Simulation summary

beta-Ga2O3 in C2/m, monoclinic, nitrogen–lithium complex (NO–LiGa); r2SCAN; (3+/2+) CTL above the VBM 0.92 eV; (2+/+) CTL above the VBM 1.02 eV; (+/0) CTL above the VBM 1.38 eV; (0/2−) CTL above the VBM 1.60 eV; (2−/3−) CTL above the VBM 3.00 eV
ZrNBr in R-3m, rhombohedral, nitrogen-on-bromine antisite (NBr); r2SCAN+rVV10 with HSE06 band edges; (2+/+) CTL above the VBM 0.54 eV; (2+/+) CTL below the CBM 1.82 eV
4H-SiC in P63mc, S on C's site next to interstitial C; r2SCAN (remark: S_C–C_i(+2) is lower with its parts further apart); (2+/+) CTL above the VBM 0.25 eV
SrLaSbTe in R3m, rhombohedral, manganese-on-lanthanum substitution (MnLa); r2SCAN+rVV10 with HSE06 band edges (remark: further charges may be stable); (+/0) CTL above the VBM 0.04 eV; (+/0) CTL below the CBM 0.87 eV; (0/−) CTL above the VBM 0.15 eV; (0/−) CTL below the CBM 0.76 eV
ordered MgSe0.5S0.5 in R-3m, rhombohedral, selenium vacancy (VSe); DD-RSH-CAM (remark: further charges may be stable); (2+/+) CTL above the VBM 2.38 eV; (2+/+) CTL below the CBM 1.03 eV; (+/0) CTL above the VBM 2.54 eV; (+/0) CTL below the CBM 0.87 eV
Cu2HfTe3 in C2/m, monoclinic, niobium-on-hafnium substitution (NbHf); r2SCAN with HSE06 band edges; (+/0) CTL above the VBM 0.16 eV; (+/0) CTL below the CBM 0.39 eV
cubic BN, boron vacancy (VB); PBE0; (+/0) CTL above the VBM 0.63 eV; (0/−) CTL above the VBM 2.62 eV; (−/2−) CTL above the VBM 3.23 eV
baddeleyite-type HfO2, silicon–nitrogen complex (SiHf–NO); r2SCAN; (3+/2+) CTL above the VBM 1.23 eV; (2+/−) CTL above the VBM 1.37 eV
Na2BeB2O5 in C2/c, Ce on Na's site; HSE06 (remark: further charges may be stable); (3+/2+) CTL above the VBM 0.07 eV; (3+/2+) CTL below the CBM 6.69 eV; (2+/+) CTL above the VBM 4.74 eV; (2+/+) CTL below the CBM 2.02 eV; (+/0) CTL above the VBM 4.83 eV; (+/0) CTL below the CBM 1.93 eV
MgGa2SnAs4 in I-42m, Al on Mg's site; HSE06; (+/0) CTL above the VBM 1.17 eV; (+/0) CTL below the CBM 0.00 eV
Mg3MoN4 in Pmn21, orthorhombic, nitrogen-on-molybdenum antisite (NMo); r2SCAN with HSE06 band edges; (3+/2+) CTL above the VBM 1.09 eV; (3+/2+) CTL below the CBM 3.16 eV; (0/−) CTL above the VBM 2.54 eV; (0/−) CTL below the CBM 1.71 eV
TiSn3O8 in Immm, orthorhombic, native oxygen interstitial (O_i); r2SCAN with HSE06 band edges (remark: further charges may be stable); (0/2−) CTL above the VBM 2.69 eV; (0/2−) CTL below the CBM 1.07 eV